DFT results

1. Al/Nb co-substituted Pca2₁ HfO2 (Al on 6.25% of cation sites, Nb on 6.25% of cation sites), (001)-oriented film at -2% biaxial strain, single Hf28Al2Nb2O64 special quasirandom structure: r2SCAN+rVV10 mass density ρ 10.208 g cm⁻³, effective polar phonon frequency 329 1/cm
2. FE o-phase ZrO2 (Pca2_1) containing clusters of adjacent substitutional La atoms (12.5% of cations) and compensating O vacancies (3.12% of O sites), Zr28La4O62 supercell, zero stress: r2SCAN+rVV10 (remark: the polar phase is strongly distorted) mass density ρ 6.034 g cm⁻³, effective polar phonon frequency 232 1/cm
3. polar orthorhombic (Pca21) HfO2 with Gd on 12.5% of the cation sites, Ti on 6.25% of the cation sites and compensating vacancies on 3.12% of the O sites, stress-free, one quasi-random Hf26Gd4Ti2O62 cell: r2SCAN+rVV10 (remark: the polar phase is strongly distorted) mass density ρ 9.796 g cm⁻³, effective polar phonon frequency 287 1/cm
4. Hf0.5Zr0.5O2 in the tetragonal P42/nmc structure with La replacing 18.8% of the cations, charge-balanced by vacancies on 4.69% of the O sites, zero external stress, random alloy modelled by one Hf13Zr13La6O61 SQS: r2SCAN+rVV10 (remark: the tetragonal cell is distorted, and is tetragonal only on average; nearer to cubic than to tetragonal) mass density ρ 7.869 g cm⁻³, effective polar phonon frequency 251 1/cm
5. lutetium and niobium co-doped tetragonal-phase HfO2 (P42/nmc), at 6.25% and 6.25% of cation sites, respectively, zero external stress, random alloy modelled by one Hf28Lu2Nb2O64 SQS: r2SCAN+rVV10 (remark: the tetragonal cell is distorted, and is tetragonal only on average) mass density ρ 10.245 g cm⁻³
6. Al-doped monoclinic Hf0.75Zr0.25O2 (P21/c) with Al on 12.5% of cation sites and charge-compensating vacancies on 3.12% of O sites, zero external stress, random alloy modelled by one Hf21Zr7Al4O62 SQS: r2SCAN+rVV10 mass density ρ 8.382 g cm⁻³, effective polar phonon frequency 338 1/cm
7. wurtzite-type GaN containing Hf at 12.5% of cation sites and charge-balancing cation vacancies at 4.17% of cation sites, zero external stress, random alloy modelled by one Ga40Hf6N48 SQS: r2SCAN+rVV10 mass density ρ 6.705 g cm⁻³, effective polar-mode frequency perpendicular to the c-axis 541 1/cm, c-axis effective polar phonon wavenumber 401 1/cm
8. cubic Mo3Si [Pm-3n], Mo lattice sites left vacant at random, c = 12.0/100 per lattice site, or 16% relative to Mo sites only: PBEsol ρ_calc 8.28 g cm⁻³, volume dilatation referred to a perfect lattice of as many sites (uncertain by no less than 0.5 percentage points) -5.1 %